## (010)-oriented Ba$_5$Ca surface (space group Amm2, No. 38), 8.5 Å thick layer
DFT (LDA) results
electronic DOS in a window of about ±0.2 eV centered on the Fermi energy: 0.998 states/eV per atom

## (11-20)-oriented Y$_3$PdAg$_2$ surface (space group P-3m1, No. 164), 7.5 Å thick layer
DFT-PBEsol results
electronic DOS in a window of about ±0.2 eV centered on the Fermi energy: 0.888 states/eV per atom

## FePt5Zn4 (space group P4/mmm), (110) surface, 7.9 Å film
DFT-HSE06 results
electronic DOS in a window of about ±0.2 eV centered on the Fermi energy: 0.220 states/eV per atom
spin polarization near the Fermi level: -4.46 %
largest single-site spin moment (m$_{max}$): 3.542 μ_B

## Sc$_3$Cu (space group Immm, No. 71)
DFT-r2SCAN results
electronic DOS in a window of about ±0.2 eV centered on the Fermi energy: 1.012 states/eV per atom
average Fermi velocity: 2.469 10⁵ m/s

## (110)-oriented Ga$_8$Sn surface (space group I4/mmm, No. 139), 6.1 Å thick layer
HLE17 results
remark: doubtful
electronic DOS in a window of about ±0.2 eV centered on the Fermi energy: 0.412 states/eV per atom

## (100)-oriented Y$_4$SiSe$_3$ surface (space group I4/mmm, No. 139), 11.4 Å thick layer
r²SCAN+SOC results
electronic DOS in a window of about ±0.2 eV centered on the Fermi energy: 0.316 states/eV per atom

## (110)-oriented Ca$_4$Mg$_5$Sc surface (space group P4/mmm, No. 123), 5.4 Å thick layer
DFT (LDA) results
electronic DOS in a window of about ±0.2 eV centered on the Fermi energy: 0.977 states/eV per atom

## NbSn2S6 (space group P-31m), sheet, 1 layer
HSE06+D3(BJ) results
electronic DOS in a window of about ±0.2 eV centered on the Fermi energy: 0.179 states/eV per atom